Computed values

Si₂Ge≡Si• defect at the SiO₂/Si₀.₅Ge₀.₅(001) interface, Si₀.₅Ge₀.₅ pseudomorphic to Si, 0.8 Å into the Si0.5Ge0.5 from interface 2, total charge 0, reaction: Si-H + NH3 → Si-NH2 + H2
functional: r2SCAN+rVV10
remark: one path at one site in one model; may include a change elsewhere in the stack; not checked against measurements
forward activation energy: 1.03 eV
reverse activation energy: 1.07 eV
energy of the final state relative to the initial state: -0.05 eV